DFT results

Compound & Space group & Functional & Frequency of the lowest Γ-point optical mode (negative values denote imaginary frequencies) [cm-1] \\
\hline
Sr$_{2}$SeTe & R3m & PBEsol & 87.14 \\